DFT results

* rhombohedral ordered In<sub>0.2</sub>Al<sub>0.8</sub>P<sub>0.8</sub>Sb<sub>0.2</sub> in R3m: optB88-vdW (remark: doubtful: it includes the strain energy of another functional's geometry) formation energy from the elements -0.5 eV/atom
* Al<sub>6</sub>Sr<sub>4</sub>O<sub>12</sub>Te sodalite: DFT-r2SCAN formation energy from the elements -3.2 eV/atom
* rhombohedral ordered Sn<sub>0.5</sub>Ge<sub>0.25</sub>Si<sub>0.25</sub> in R3m: DFT (LDA) formation energy from the elements 0.1 eV/atom
* triclinic ordered ScTe<sub>1.75</sub>Se<sub>0.25</sub> in P1: DFT-PBEsol formation energy from the elements -1.0 eV/atom
* orthorhombic PtTi<sub>3</sub>B<sub>4</sub> in Pmmm: vdW-DF-cx (remark: doubtful: it includes the strain energy of another functional's geometry) formation energy from the elements -1.0 eV/atom
* rhombohedral ordered PbS<sub>0.125</sub>Se<sub>0.375</sub>Te<sub>0.5</sub> in R-3m: GAM formation energy from the elements -0.4 eV/atom
* tetragonal MoW<sub>2</sub>Si in P4<sub>2</sub>/mmc: LAK (remark: doubtful: it includes the strain energy of another functional's geometry) formation energy from the elements -0.1 eV/atom
* cubic Ni<sub>3</sub>Sb in Pm-3m: RPA@PBEsol (remark: doubtful: it includes the strain energy of another functional's geometry) formation energy from the elements -0.1 eV/atom [experimental value: Ni3Sb (δ, Pmmn): formation enthalpy = -75.3 kJ/mol]
* tetragonal NbTi<sub>2</sub> in I4/mmm: PET-MAD-S 1.6 (machine-learned potential) formation energy from the elements 0.1 eV/atom
* AgCuTl2S4 in I-42m: SevenNet-l3i5 (machine-learned potential) formation energy from the elements -0.2 eV/atom
* orthorhombic Ni<sub>2</sub>ZnCa<sub>2</sub> in Immm: DFT-PBEsol formation energy from the elements -0.2 eV/atom
* rhombohedral PbIn<sub>2</sub>CaI<sub>6</sub> in R3: PET-OMat-S (machine-learned potential) formation energy from the elements -1.0 eV/atom
* TiMnIr8 in P4/m: AM05 (remark: doubtful: it includes the strain energy of another functional's geometry) formation energy from the elements -0.3 eV/atom
* tetragonal ZrHf<sub>3</sub>CN<sub>3</sub> in I4mm: MS1 (remark: doubtful: it includes the strain energy of another functional's geometry) formation energy from the elements -1.6 eV/atom
* RhGa2 in I4/mcm: DFT-r2SCAN (remark: doubtful) formation energy from the elements -0.5 eV/atom
* orthorhombic LuAt<sub>3</sub> in Cmcm: rVV10 formation energy from the elements -1.2 eV/atom
* trigonal BiKCsF<sub>6</sub> in P3m1: MS-PBEl formation energy from the elements -2.3 eV/atom
* HgZn3S2Se2 in Pm: DFT (LDA) formation energy from the elements -0.6 eV/atom
* Cu4P in I4/m: SOGGA formation energy from the elements 0.0 eV/atom
* cubic SnIn<sub>7</sub>Au<sub>4</sub> in P-43m: PET-OMAD-S (machine-learned potential) formation energy from the elements -0.2 eV/atom
* tetragonal GaLiBe<sub>2</sub>Se<sub>4</sub> in I-42m: DFT-HSE06 formation energy from the elements -1.0 eV/atom
* orthorhombic ordered Hf<sub>0.5</sub>Zr<sub>1.5</sub>CN in Cmmm: r²SCAN+SOC formation energy from the elements -1.6 eV/atom
* orthorhombic Mo<sub>2</sub>B<sub>3</sub> in Imm2: RPA@r²SCAN formation energy from the elements -0.4 eV/atom
* tetragonal In<sub>2</sub>Ni<sub>4</sub>Au<sub>2</sub>BC in I4/mmm: optB88-vdW (remark: doubtful: it includes the strain energy of another functional's geometry) formation energy from the elements 0.2 eV/atom